Hf2Zr2O (P4/mmm, No. 123), F_{i} by LDA -> single-atom fluorine binding energy in the host 3.69 eV, ΔV on adding one F atom 3.9 Å^3, net cell magnetic moment change ΔM for one added F atom 0.00 Bohr magnetons
ordered MgTe0.5Se0.0625S0.4375 (I-4, No. 82), (100) facet by r2SCAN -> γ_surf 0.49 J/m^2
Zr3C2N (P-3m1, No. 164) by r2SCAN -> total magnetic moment per atom 0.00 μB/atom
MgPd5Te (P4/mmm, No. 123), (112) facet by the study of adsorption in HSE06+D4 (starting from r2SCAN's structures) -> energy change on carbon adsorption using the HSE06 hybrid functional with Grimme's D4 dispersion 2.627 eV
Sr3SnH2 (Cmcm, No. 63), (131) facet by r2SCAN (remark: perhaps lowered by a distortion) -> γ_surf 0.59 J/m^2
Ca2Mg(BO3)2 (C2/m) by HSE06 -> calculated band gap Eg 6.24 eV
Sr2SnS4 (Ama2, No. 40) by r2SCAN -> modulus of rigidity (G) 17 GPa, Young's modulus E 45 GPa
Cu2CdSiSe4 (Pmn2_1, No. 31), H_{i} by the study of a defect (r2SCAN, against HSE06's band edges) -> defect formation energy for a midgap Fermi level, minimized over the allowed atomic chemical potentials 1.83 eV